- orthorhombic titanium rhodium silicide Ti3Rh4Si (Pmma, No. 51): DFT-r2SCAN enthalpy of formation -0.8 eV/atom
- trigonal platinum bismuth telluride Pt2Bi3Te (P-3m1, No. 164): r²SCAN+rVV10 enthalpy of formation -0.3 eV/atom
- La3Sc (Pm-3m): DFT-r2SCAN enthalpy of formation 0.0 eV/atom
- triclinic barium copper zinc fluoride BaCuZn2F8 (P-1, No. 2): r²SCAN+U enthalpy of formation -2.7 eV/atom
- hexagonal BaMo6Te3S3 (P-6, No. 174): r²SCAN+rVV10 enthalpy of formation -0.8 eV/atom
- Y6Pt2Al (Immm): DFT-r2SCAN enthalpy of formation -0.8 eV/atom
- CaLa2Cu3 (P4/mmm): DFT-r2SCAN enthalpy of formation -0.1 eV/atom
- monoclinic thallium yttrium actinium sulfide Tl3YAc2S6 (C2/m, No. 12): r²SCAN+rVV10 enthalpy of formation -1.7 eV/atom
- orthorhombic PbTiOF4 (Pbcm, No. 57): r²SCAN+rVV10 enthalpy of formation -3.2 eV/atom
- monoclinic intermetallic HfZrFe (C2/m, No. 12): DFT-r2SCAN enthalpy of formation 0.0 eV/atom
- Ag4In3Sn (Pmm2): DFT-r2SCAN enthalpy of formation 0.0 eV/atom
- orthorhombic platinum zirconium germanide Pt2ZrGe (Cmcm, No. 63): DFT-r2SCAN enthalpy of formation -0.9 eV/atom
- monoclinic potassium actinium neptunium sulfide K3AcNp2S6 (C2/m, No. 12): r²SCAN+rVV10 enthalpy of formation -2.0 eV/atom
- monoclinic intermetallic Sr2MgCu6Zn (C2/m, No. 12): DFT-r2SCAN enthalpy of formation 0.0 eV/atom
- NiRu2Pt2 (I4/mmm): DFT-r2SCAN enthalpy of formation 0.0 eV/atom
- orthorhombic barium cerium indium sulfide Ba2CeInS5 (Cmc21, No. 36): r²SCAN+rVV10 enthalpy of formation -2.0 eV/atom
- rhombohedral lanthanum rhodium iridium nitride La6RhIr2N (R3, No. 146): DFT-r2SCAN enthalpy of formation -0.8 eV/atom
- hexagonal intermetallic La3CoGa3Sn2 (P-62m, No. 189): DFT-r2SCAN enthalpy of formation -0.6 eV/atom
- orthorhombic intermetallic SrAu10In2 (Fmmm, No. 69): DFT-r2SCAN enthalpy of formation -0.2 eV/atom
- monoclinic cesium rubidium potassium bromide Cs2Rb3KBr6 (C2/m, No. 12): r²SCAN+rVV10 enthalpy of formation -2.0 eV/atom
- trigonal strontium palladium bismuth antimonide Sr3Pd6Bi2Sb (P-3m1, No. 164): DFT-r2SCAN enthalpy of formation -0.7 eV/atom
- tetragonal Sr2YCu2CrO8 (P4/mmm, No. 123): r²SCAN+U enthalpy of formation -2.3 eV/atom
- orthorhombic scandium hafnium silicide ScHfSi2 (Amm2, No. 38): DFT-r2SCAN enthalpy of formation -0.8 eV/atom
- trigonal Ti3GeCN (P-3m1, No. 164): DFT-r2SCAN enthalpy of formation -1.2 eV/atom
- tetragonal Ti2NiIr2CuGa2 (P-4m2, No. 115): DFT-r2SCAN enthalpy of formation -0.6 eV/atom
- Sr2CaPd4Sn3 (P-4m2): DFT-r2SCAN enthalpy of formation -0.8 eV/atom
- orthorhombic intermetallic Sc3Mg2Zr3 (Immm, No. 71): DFT-r2SCAN enthalpy of formation 0.0 eV/atom
- tetragonal rubidium thallium nickel fluoride RbTl2Ni2F7 (I4/mmm, No. 139): r²SCAN+U enthalpy of formation -2.3 eV/atom
- trigonal intermetallic Ba6PdPt2 (P-31m, No. 162): r²SCAN+rVV10 enthalpy of formation -0.6 eV/atom
- tetragonal intermetallic VCrMn (I4mm, No. 107): DFT-r2SCAN enthalpy of formation -0.1 eV/atom
- orthorhombic barium strontium cobalt oxide Ba3SrCo4O12 (Pmm2, No. 25): r²SCAN+U enthalpy of formation -1.9 eV/atom
- monoclinic cesium calcium vanadium oxide CsCaVO4 (P21/m, No. 11): DFT-r2SCAN enthalpy of formation -2.8 eV/atom